Calculated properties

We ran PBE0-D3(BJ) on the gas-phase reaction ZrCp2Me2 + NH3 → ZrCp2Me(NH2) + CH4 and found that its magnitude of the transition state's imaginary frequency is 1314 cm-1, its N-H distance in the transition state (breaking bond) is 1.308 Å, its Zr-C distance in the transition state (breaking bond) is 2.615 Å, its C-H distance in the transition state (forming bond) is 1.380 Å and its Zr-N distance in the transition state (forming bond) is 2.304 Å.
When gaseous GaCl(NMe2)2 (name: chlorobis(dimethylamido)gallium) is calculated with r2SCAN-D4//ωB97X-D3(BJ) (remark: this method's mean absolute error is over its lab check's limit), the vertical ionization energy is 7.45 eV.
When Si(OH)₂F-NHSiH₃ (silicon nitride cluster model) + HF in water at the first intermediate of Si-N cleavage (3 further explicit waters, etchant at 1 mol/L, associative path; at this point: adduct) is calculated with B3LYP-D4/C-PCM, the Si-N distance (bond to the leaving group) is 1.724 Å.
We ran r2SCAN ΔSCF on Tiᵢ in monoclinic hafnia (space group P2₁/c, No. 14) (charge +4, atom: Ti with 5 O at 1.83 to 1.97 Å and 2 Hf at 2.62 to 2.83 Å, part of the defect) (remark: such values missed their lab check, which had only other elements; less sure, as charge may have moved towards the hole) and found that its core-level Ti 2p binding-energy shift (relative to Ti on Hf's site at charge 0) is 0.34 eV and its final-state (screening) part of the Ti 2p shift (relative to Ti on Hf's site at charge 0) is 0.19 eV.